Q: What does GGA-PBEsol give for a neutral magnesium antisite on the sulfur site in orthorhombic magnesium sulfate (MgSO₄) [Cmcm, #63] (36-atom host supercell, chemical potentials taken from the elemental phases) (remark: doubtful: the run may have ended in a false, metastable or unconverged electronic or spin state)?
A: The E_f is 8.3 eV.

Task: estimate the optB86b-vdW result for a neutral Ti vacancy in ZrTiS4 [P-3m1] (24-atom cell, from the pure elements) (remark: doubtful: it includes the strain energy of another functional's geometry).
Answer: E_f 7.4 eV

Task: estimate the MACE-MPA-0 (machine-learned potential) result for a neutral Si-on-Ge antisite in GeSi2 [C2/m] (36-atom cell, Ge-rich).
Answer: E_f 0.0 eV

Q: What does PBE+D3(BJ) give for a neutral selenium vacancy defect in hexagonal Ga₂SeS [P6̄m2, #187] (32-atom host supercell, chemical potentials taken from the elemental phases)?
A: The E_f is 2.7 eV.

Q: What does SevenNet-0 (machine-learned potential) give for a neutral scandium vacancy defect in hexagonal In₂ScAlO₆ [P6̄m2, #187] (40-atom host supercell, chemical potentials taken from the elemental phases)?
A: The E_f is 12.8 eV.

Q: What does PBE+D3(BJ) give for a neutral Se vacancy (site 3 of 6) in WMoSe3Te [P3m1] (36-atom cell, from the pure elements)?
A: The E_f is 3.3 eV.

Q: What does DFT-LDA give for a neutral nickel vacancy defect in tetragonal ScNi₂Si₂ [I4/mmm, #139] (25-atom host supercell, chemical potentials taken from the elemental phases) (remark: doubtful: it includes the strain energy of another functional's geometry)?
A: The E_f is 1.8 eV.

Task: estimate the r2SCAN+rVV10 result for a neutral cadmium vacancy defect (next to 3 Se and 1 Te) in trigonal Cd₃SeTe₂ [P3m1, #156] (24-atom host supercell, chemical potentials taken from the elemental phases) (remark: doubtful: it includes the strain energy of another functional's geometry).
Answer: E_f 3.4 eV